First-principles data

HSE06 run on orthorhombic La₄ZnMgN₄ (space group Cmmm) (remark: doubtful: the cell and its end members may not have kept one structure) finished: energy of mixing from MgLa2N2 and ZnLa2N2 in the I4/mmm structure = 7.679 meV/atom